Computed values

According to SevenNet-l3i5 (machine-learned potential), GeSi₁₁ [No. 156] (on the lattice of SnSi11) has an elastic constant C44 of 42.66 GPa, a Poisson's ratio (Hill average) of 0.239, a longitudinal speed of sound in a polycrystal of 7.448 km/s, a transverse speed of sound in a polycrystal of 4.364 km/s and an elastic Debye temperature of 517.8 K.